{"compound": "α-quartz O2Si", "space_group": "#154", "system": "Sn_Si–Al_Si pair, total spin moment of 0 μB in the -1 charge state and 1 μB in the -2 charge state", "method": "r2SCAN", "remark": "the same atoms are lower as another defect; the pair isn't bound at some charges; this method missed its lab check", "E(1−/2−) - E_VBM [eV]": 6.28, "E_CBM - E(1−/2−) [eV]": 0.32}
{"compound": "HfZrO4", "space_group": "Pc", "system": "Al on Hf's site next to Ta on Hf's site, an ordered alloy, in its lowest form at each charge", "method": "HSE06", "remark": "not checked against measurements", "E(1+/0) - E_VBM [eV]": 0.91, "dε(+1/0)/dP, referenced to the VBM [meV/GPa]": -3, "∂(E_CBM − ε(+1/0))/∂P [meV/GPa]": 13}
{"compound": "zinc-blende ZnS", "space_group": "F-43m", "system": "Pt on Zn's site", "method": "DD-RSH-CAM", "remark": "spin-orbit coupling matters here, and is left out; a charge may not be stable; less sure for a partly filled d or f shell", "E(2+/1+) - E_VBM [eV]": 0.05, "E_CBM - E(2+/1+) [eV]": 4.05, "E(1+/0) - E_VBM [eV]": 1.11, "E_CBM - E(1+/0) [eV]": 2.98, "E(0/1−) - E_VBM [eV]": 2.40, "E_CBM - E(0/1−) [eV]": 1.69}
{"compound": "tetragonal rutile O2Sn", "system": "Be_Sn", "method": "G0W0@r2SCAN + r2SCAN relaxation energies", "remark": "the host's gap may be too narrow; the carriers probably lie mostly on the host's atoms; not converged with the cell's size; not checked against measurements", "E(2+/1+) - E_VBM [eV]": 1.11}
{"compound": "3C-CSi", "system": "Au_Si, total spin moment of 3 μB in the 0 charge state and 2 μB in the -1 charge state", "method": "HISS", "remark": "the spin is unsure; this method missed its lab check", "E(0/1−) - E_VBM [eV]": 1.95, "E_CBM - E(0/1−) [eV]": 0.80}
{"compound": "ordered Mg0.125Zn0.875Se", "space_group": "#216", "system": "F_i, alloy with ordered site occupancies", "method": "HSE06", "remark": "a lower state may be missing; the host's gap may be too narrow; this method missed its lab check", "E(1+/1−) - E_VBM [eV]": 0.59, "E_CBM - E(1+/1−) [eV]": 1.90}
{"compound": "SeZn", "system": "Ar_i", "method": "DD-RSH-CAM", "remark": "the carriers may be the host's own; a lower state may be missing; this method missed its lab check", "E(2+/0) - E_VBM [eV]": 0.91, "E_CBM - E(2+/0) [eV]": 2.17}
{"compound": "As2Se3", "space_group": "C2/m", "system": "Au on As's site, on the 4i site with 3 Se neighbours at a mean 2.47 Å", "method": "r2SCAN+rVV10 with HSE06 band edges", "remark": "a lower state may be missing; spin-orbit coupling matters here, and is left out; less sure for a partly filled d or f shell; this method missed its lab check", "E(0/2−) - E_VBM [eV]": 0.36, "E_CBM - E(0/2−) [eV]": 0.70}
{"compound": "bixbyite In2O3", "system": "Va_O–Sn_In pair, 6-fold O-coordinated In site, mean distance 2.19 Å, total magnetic moment 1 μB for q = +2 and 0 μB for q = +1", "method": "r2SCAN", "remark": "one charge is never the lowest (negative U); the pair isn't bound at some charges; this method missed its lab check", "E(2+/1+) - E_VBM [eV]": 1.29, "E_CBM - E(2+/1+) [eV]": 0.38}
{"compound": "Zr atom occupying the B lattice site of a freestanding h-BN single layer", "method": "r2SCAN+rVV10", "remark": "such values missed their lab check", "E(1+/0) - E_VBM [eV]": 1.55, "position of the +1/0 defect transition level relative to E_vac [eV]": -4.49}
{"compound": "V atom occupying the Zr lattice site in an unsupported 1T-ZrSe2 monolayer", "method": "rev-vdW-DF2", "remark": "depends on the cell's size; such values missed their lab check", "E(2+/0) - E_VBM [eV]": -0.55, "E_CBM - E(2+/0) [eV]": 1.01, "position of the +2/0 defect transition level relative to E_vac [eV]": -6.31}
{"compound": "beta-Ga2O3", "system": "Va_O–C_O pair, O sites: CN = 3 to Ga, d_avg = 1.91 Å, and CN = 4 to Ga, d_avg = 2.01 Å, M = 0 μB (q = 0), 1 μB (q = -1)", "method": "DD-r2SCAN", "remark": "one charge is never the lowest (negative U)", "E(0/1−) - E_VBM [eV]": 4.57, "E_CBM - E(0/1−) [eV]": 0.97}
{"compound": "sellaite (F2Mg)", "system": "Pb_Mg", "method": "DD-RSH-CAM", "remark": "spin-orbit coupling matters here, and is left out; a charge may not be stable; the host's gap may be too wide", "E(2+/1+) - E_VBM [eV]": 5.85, "E_CBM - E(2+/1+) [eV]": 8.37, "E(1+/0) - E_VBM [eV]": 6.02, "E_CBM - E(1+/0) [eV]": 8.19}
{"compound": "1T-HfS2", "space_group": "#164", "system": "Fe_i", "method": "r2SCAN+rVV10 with HSE06 band edges", "remark": "a lower state may be missing; less sure for a partly filled d or f shell; a charge may not be stable", "E(3+/2+) - E_VBM [eV]": 0.09, "E_CBM - E(3+/2+) [eV]": 1.76}
{"compound": "cubic La2O3", "space_group": "#206", "system": "N_O", "method": "DD-RSH-CAM", "remark": "r2SCAN misplaces the host's 4f levels; an unsure finite-size correction; the carriers may be the host's own; a charge may not be stable; the host's gap may be too wide; this method missed its lab check", "E(5+/4+) - E_VBM [eV]": 1.30, "E_CBM - E(5+/4+) [eV]": 4.91}
{"compound": "baddeleyite-type HfO2", "system": "Va_O–Ba_Hf pair, 3-fold Hf-coordinated O site, mean distance 2.08 Å, total magnetic moment 1 μB for q = +1 and 0 μB for q = 0", "method": "r2SCAN", "remark": "one charge is never the lowest (negative U); this method missed its lab check", "E(1+/0) - E_VBM [eV]": 0.11, "E_CBM - E(1+/0) [eV]": 4.48}